DFT results

compound, symmetry, system, method, remark, result
hexagonal Sc5Ge3(0001)/hexagonal Ta2GaC(0001), -, -, r2SCAN+rVV10, -, work of separation 3.72 J/m²; shortest distance across 2.68 Å; contact potential -0.819 eV
"cubic SnF3(100)/cubic TbNiSb(110), coincidence cell 3", -, -, r2SCAN+rVV10, -, work of separation 2.12 J/m²; shortest distance across 2.14 Å; interface dipole 1.46 eV
Mn2FeAl3, P4/mmm, NM calculation, r2SCAN, -, calculated band gap 0.00 eV
orthorhombic BaI2(100) on top of cubic SrO(100), -, -, r2SCAN+rVV10 with HSE06 band edges, -, valence offset (film less substrate) -2.11 eV; conduction offset (film less substrate) -2.99 eV
Cu3Au(111) on SnO2-ended BaSnO3(001) (cubic perovskite structure), -, -, r2SCAN+rVV10, -, spacing 2.07 Å
Fd-3m Gd2Ti2O7(110) on Pnma SrY2O4(001), -, -, r2SCAN+rVV10 with HSE06 band edges, 4f levels left out, valence offset (film less substrate) -0.0336 eV; conduction offset (film less substrate) -0.843 eV
Fm-3m NaCl(110) on Pmc21 AlGaN2(100) [wurtzite (11-20)], -, -, r2SCAN+rVV10, -, work of separation 0.721 J/m²; shortest distance across 2.25 Å; interface dipole -1.83 eV
Er on AlAs(110), -, -, r2SCAN with HSE06 band edges, this method failed a lab check: a barrier's change between two contacts on one III–V crystal; this method failed a lab check: a barrier's change between two nitrides or other such compounds on Si or Ge; 4f levels left out, electron barrier 0.427 eV; hole barrier 1.57 eV
fcc Pt(110)/cubic Y2O3(110), -, -, r2SCAN+rVV10, -, shortest distance across 2.03 Å; interface dipole 2.94 eV
amorphous Mg2Nb2O7 on 4H-SiC, -, -, dielectric-dependent PBE0, a learned potential made the glass, calculated insulator gap 5.68 eV
"junction between Ge0.46875Si0.53125 and Ge0.59375Si0.40625, strained to Si0.25Ge0.75 (001)", -, -, HSE06 + spin-orbit coupling, -, electron barrier from the first layer into the second 0.125 eV; hole barrier from the first layer into the second -0.0727 eV; calculated first layer's gap 0.807 eV; calculated second layer's gap 0.860 eV
cubic SnTe(100) on top of orthorhombic ScAlN2(010) [wurtzite (10-10)], -, -, r2SCAN+rVV10 with HSE06 band edges, -, valence offset (film less substrate) 2.24 eV; conduction offset (film less substrate) -1.71 eV
interface between NiAl(110) and TiC(110), -, -, r2SCAN+rVV10, -, spacing 1.62 Å
rock-salt MgO(100) on top of cubic ZnSe(110), -, -, r2SCAN+rVV10 with HSE06 band edges, -, valence offset (film less substrate) -0.100 eV; conduction offset (film less substrate) 4.25 eV
bcc Mo(100)/tetragonal Zr3GeO8(001), -, -, r2SCAN+rVV10, this method failed a lab check: work of separation, work of separation 2.37 J/m²
Fm-3m BaO(100) on P42/nmc HfO2(001), -, -, r2SCAN+rVV10, -, work of separation 0.924 J/m²; shortest distance across 1.94 Å; interface dipole -2.16 eV
fcc Pt(111)/cubic Ir(111), -, -, r2SCAN+rVV10, -, work of separation 4.73 J/m²; shortest distance across 2.74 Å; contact potential 0.135 eV
Al0.7Ho0.3O1.5/GaN insulator-semiconductor interface, -, -, r2SCAN with hybrid band edges, a learned potential made the glass; 4f levels left out, hole barrier 1.21 eV
Pa-3 PdSb2(100) on Fm-3m ThSe(100), -, -, r2SCAN+rVV10, -, work of separation 1.29 J/m²; shortest distance across 2.93 Å; contact potential 1.87 eV
Hf5Ge3, P63/mcm, -, r2SCAN, -, energy of formation -0.74 eV per atom
fcc Al(110)/trigonal HfTe2(0001), -, -, r2SCAN+rVV10, -, work of separation 0.509 J/m²; shortest distance across 2.81 Å; contact potential -0.790 eV
tetragonal CdZnTe2(001) [zincblende (100)]/PbFCl-type NdOCl(001), -, -, r2SCAN+rVV10, -, work of separation 0.192 J/m²; shortest distance across 2.81 Å; interface dipole 0.268 eV
"delafossite PtCoO2(0001)/hexagonal Ta4AlC3(0001), coincidence cell 2", -, -, r2SCAN+rVV10, -, work of separation 7.36 J/m²; shortest distance across 2.43 Å; contact potential 0.588 eV
"A-type Nd2O3(01-11)/trigonal Er2O2Se(0001), coincidence cell 2", -, -, r2SCAN+rVV10, -, work of separation 1.83 J/m²; shortest distance across 2.24 Å; interface dipole -0.618 eV
cubic DyH2(110)/Ruddlesden-Popper Ba2ZrS4(001), -, -, r2SCAN+rVV10, this method failed a lab check: work of separation, work of separation 1.06 J/m²
orthorhombic NiGe(001)/bcc Ta(110), -, -, r2SCAN+rVV10, -, work of separation 3.70 J/m²; shortest distance across 2.51 Å; contact potential -0.376 eV
Fe2MnSi, Fm-3m, (331) surface, r2SCAN, -, surface energy 2.50 J/m²
rhombohedral KLaTe2(0001)/monoclinic Te2O5(001), -, -, r2SCAN+rVV10, -, work of separation 0.310 J/m²; shortest distance across 2.54 Å; interface dipole -2.48 eV
cubic CaTe(100)/tetragonal BaTiO3(100), -, -, r2SCAN+rVV10, -, work of separation 0.661 J/m²; shortest distance across 2.39 Å; interface dipole 0.335 eV
"cubic AuZn(100)/cubic CaO(100), coincidence cell 2", -, -, r2SCAN+rVV10, -, shortest distance across 2.09 Å; interface dipole 2.97 eV
Cu13Ag7 (1-10), P1, -, r2SCAN, -, surface energy 1.19 J/m²
cubic Ge(110) on top of γ-AgI(110), -, -, r2SCAN+rVV10 with HSE06 band edges, -, valence offset (film less substrate) 1.17 eV; conduction offset (film less substrate) -0.436 eV